DFT results

According to r2SCAN+D4, the (100) surface of GaAlP2 (space group C2/m) (19.3 Å film) has an ionization potential (IP) of 4.87 eV.
According to HSE03, the orthorhombic Pd6CuAl2(0 0 1) surface (space group Fmmm) (film 6.1 angstroms in thickness) has an average DOS within approximately ±0.2 eV of the Fermi level of 0.333 states/eV per atom.
At the r2SCAN level, Cr at the Co position in tetragonal Ta2Co (space group I4/mcm) (on 1 of 8 sublattice sites) shows an average DOS within approximately ±0.4 eV of the Fermi level of 0.957 states/eV per atom.
At the MS0 level, Cs substituting for Ba in BaI2O6 (space group C2/c) (1 in 4) (remark: doubtful: it includes the strain energy of another functional's geometry) shows a substitution energy E_sub of 5.83 eV.
According to LDA, Zr at the Ba position in rocksalt barium oxide (on 1 of 16 sublattice sites) has a largest on-site spin moment of 0.001 μB.
At the r2SCAN level, NaNdSe2 (space group R-3m) (remark: doubtful: the cell isn't fully relaxed) shows a calculated bandgap of 1.02 eV.
At the r2SCAN level, S at the Se position (site 2 of 2) in orthorhombic Ca2MgSe3 (space group Immm) (on 1 of 15 sublattice sites) shows a substitution energy E_sub of -0.27 eV.
At the r2SCAN level, neutral interstitial F in monoclinic Pb4SnS4Se (space group Cm) (30-atom cell, chemical potentials of the pure elements) shows an E_form of -2.31 eV.
According to r2SCAN, monoclinic Sr2AlIn (space group Cm) has a volume of 39.3 Å^3/atom.
According to HSE06, the (11-20) surface of Ni6In2SnSb (space group P-6m2) (4.1 Å film) has a calculated bandgap of 0.00 eV.
According to r2SCAN, the (11-20) surface of TiSiC2 (space group P3m1) (4.9 Å film) has a surface energy σ of 2.21 J m⁻².
According to LDA, a neutral N vacancy (site 1 of 4) in In3AlN4 (space group Pmn21) (32-atom cell, from the pure elements) (remark: doubtful: it includes the strain energy of another functional's geometry) has an E_form of 1.96 eV.
At the LDA level, Ca substituting for Te (6-fold site) in β-As2Te3 (space group R-3m) (1 in 21) (remark: doubtful: it includes the strain energy of another functional's geometry) shows a substitution energy E_sub of -0.07 eV.
At the r2SCAN level, the trigonal Cd3ZnS2Te2(11-20) surface (space group P3m1) (film 4.3 angstroms in thickness) shows an ionization potential (IP) of 6.08 eV.
At the r2SCAN+SOC level, Hf at the Sc position in rhombohedral Sc2PBi (space group R-3m) (on 1 of 14 sublattice sites) shows an average DOS within approximately ±0.4 eV of the Fermi level of 0.381 states/eV per atom.
At the PET-MAD-S 1.6 (machine-learned potential) level, cubic BaIrGe (space group P2_13) shows a lowest optical phonon frequency at Γ (imaginary shown as negative) of 60.34 cm⁻¹.
At the r2SCAN level, tetragonal La2Os4Ga3CuC2 (space group I4mm) (remark: doubtful: the cell and its end members may not have kept one structure) shows an energy of mixing ΔE_mix (reference states: LaOs2Ga2C and LaOs2Cu2C, both in space group P4/mmm) of -57.63 meV atom⁻¹.
At the mBEEF level, the tetragonal CsRbOsO4(1 0 0) surface (space group I-4) (film 6.6 angstroms in thickness) (remark: doubtful: it includes the strain energy of another functional's geometry) shows a surface energy σ of 0.17 J m⁻².
According to HSE06, a neutral Si interstitial in SrCaZn2Si2 (space group P-3m1) (24-atom cell) has an average DOS within approximately ±0.4 eV of the Fermi level of 0.270 states/eV per atom.
At the HSE06 level, the (110) surface of Ni4Si (space group I4/m) (7.7 Å film) (remark: doubtful: it includes the strain energy of another functional's geometry) shows a surface energy σ of 2.36 J m⁻².
At the PBEsol level, Rh substituting for Co in CaCoSi (space group P4/nmm) (1 in 8) shows a substitution energy E_sub of -0.74 eV.
At the HSE06 level, the tetragonal Ca2LaCu(1 1 0) surface (space group P4mm) (film 10.2 angstroms in thickness) shows a calculated bandgap of 0.00 eV.
At the PET-OMAD-S (machine-learned potential) level, rhombohedral Ti4CuAl3 (space group R3m) shows a lowest optical phonon frequency at Γ (imaginary shown as negative) of 39.87 cm⁻¹.
According to rSCAN, the (110) surface of Mg2SSe (space group I-42d) (10.2 Å film) (remark: doubtful: it includes the strain energy of another functional's geometry) has a surface energy σ of 0.59 J m⁻².